First-principles data

With r²SCAN, we obtain for Ba3In2O4S2 [I4/mmm] a rate of change of the band gap with pressure of -1.1 meV/GPa, a computed volume deformation potential of the band gap aV of 0.08 eV, a computed hydrostatic deformation potential of the lowest direct gap (dE/d ln V) of 0.08 eV and a B of 70.4 GPa.

With r²SCAN, we obtain for Mg3PN [R-3c] a rate of change of the band gap with pressure of -4.2 meV/GPa, a computed volume deformation potential of the band gap aV of 0.41 eV, a computed hydrostatic deformation potential of the lowest direct gap (dE/d ln V) of 0.41 eV and a B of 97.4 GPa.

Calculations on BiFe2SnO6 [P1] with r²SCAN+U yield a rate of change of the band gap with pressure of -20.8 meV/GPa, a computed volume deformation potential of the band gap aV of 3.03 eV, a computed hydrostatic deformation potential of the lowest direct gap (dE/d ln V) of 0.68 eV, a volume scaling exponent of the magnetic moment of 0.13 and a B of 146 GPa.

With r²SCAN, we obtain for La3SbO7 [Cmcm] a rate of change of the band gap with pressure of 31.9 meV/GPa, a computed volume deformation potential of the band gap aV of -3.96 eV and a B of 124 GPa.

Calculations on MnInTeO6 [Pc] with r²SCAN+U yield a rate of change of the band gap with pressure of 5.7 meV/GPa, a computed volume deformation potential of the band gap aV of -0.98 eV, a computed hydrostatic deformation potential of the lowest direct gap (dE/d ln V) of -1.67 eV, a volume scaling exponent of the magnetic moment of 0.21 and a B of 171 GPa.

With r²SCAN, we obtain for SrErCuS3 [Cmcm] (remark: 4f levels left out) a rate of change of the band gap with pressure of -15.4 meV/GPa, a computed volume deformation potential of the band gap aV of 0.95 eV, a computed hydrostatic deformation potential of the lowest direct gap (dE/d ln V) of 0.05 eV and a B of 61.7 GPa.

Calculations on C4H8Br2CdO4Pb2 [P-1] with r²SCAN+rVV10 yield a rate of change of the band gap with pressure of -50.0 meV/GPa, a computed volume deformation potential of the band gap aV of 0.89 eV, a computed hydrostatic deformation potential of the lowest direct gap (dE/d ln V) of 0.64 eV and a B of 17.9 GPa.

Calculations on Y2BiF11 [Ibam] with r²SCAN yield a rate of change of the band gap with pressure of 33.5 meV/GPa, a computed volume deformation potential of the band gap aV of -2.70 eV, a computed hydrostatic deformation potential of the lowest direct gap (dE/d ln V) of -2.67 eV and a B of 80.5 GPa.

With r²SCAN+U, we obtain for FeVO4·H2O [P-1] a rate of change of the band gap with pressure of 6.8 meV/GPa, a computed volume deformation potential of the band gap aV of -0.41 eV, a computed hydrostatic deformation potential of the lowest direct gap (dE/d ln V) of -0.18 eV, a volume scaling exponent of the magnetic moment of 0.03 and a B of 59.7 GPa.

Calculations on CaYCuSeS2 [Cmcm] with r²SCAN yield a rate of change of the band gap with pressure of 6.2 meV/GPa, a computed volume deformation potential of the band gap aV of -0.33 eV, a computed hydrostatic deformation potential of the lowest direct gap (dE/d ln V) of -0.73 eV and a B of 53.4 GPa.

Calculations on ordered ZrBr0.5Cl1.5 [P-6m2] with r²SCAN+rVV10 yield a rate of change of the band gap with pressure of -19.1 meV/GPa, a computed volume deformation potential of the band gap aV of 0.61 eV, a computed hydrostatic deformation potential of the lowest direct gap (dE/d ln V) of -0.17 eV and a B of 31.8 GPa.

Calculations on PrTeCl [P4/nmm] with r²SCAN+rVV10 (remark: 4f levels left out) yield a rate of change of the band gap with pressure of -39.4 meV/GPa, a computed volume deformation potential of the band gap aV of 2.59 eV, a computed hydrostatic deformation potential of the lowest direct gap (dE/d ln V) of 2.59 eV and a B of 65.6 GPa.

With r²SCAN, we obtain for Ba3B6O11F2 [P21] a rate of change of the band gap with pressure of 71.3 meV/GPa, a computed volume deformation potential of the band gap aV of -6.42 eV, a computed hydrostatic deformation potential of the lowest direct gap (dE/d ln V) of -6.42 eV and a B of 90.0 GPa.

Calculations on Ba2SrWO6 [I4/m] with r²SCAN yield a rate of change of the band gap with pressure of 13.2 meV/GPa, a computed volume deformation potential of the band gap aV of -1.49 eV, a computed hydrostatic deformation potential of the lowest direct gap (dE/d ln V) of -2.30 eV and a B of 113 GPa.

With r²SCAN, we obtain for ZrAuAl [F-43m] a rate of change of the band gap with pressure of 0.8 meV/GPa, a computed volume deformation potential of the band gap aV of -0.10 eV, a computed hydrostatic deformation potential of the lowest direct gap (dE/d ln V) of -0.10 eV and a B of 128 GPa.

Calculations on Sr6TeSe5 [C2/m] with r²SCAN+rVV10 yield a rate of change of the band gap with pressure of -50.9 meV/GPa, a computed volume deformation potential of the band gap aV of 2.27 eV, a computed hydrostatic deformation potential of the lowest direct gap (dE/d ln V) of 1.80 eV and a B of 44.6 GPa.